Zn<sub>2</sub>TeSe in P-4m2
functional: r2SCAN+rVV10
formation energy from the elements: -0.66 eV per atom